1. V_O in a-Ga-Zn-O (Ga:Zn = 2:1), 168-atom sample no. 1: DD-PBE0 (remark: a learned potential made the glass; not checked against measurements) E_c − E(+2/0), lowest-energy site for each charge state 0.69 eV
2. gaseous IrO2(OH), name: hydroxodioxoiridium: ωB97X-D3(BJ) zero-point energy 0.561 eV, lowest normal-mode frequency (harmonic) 233 cm⁻¹, highest harmonic vibrational frequency 3804 cm⁻¹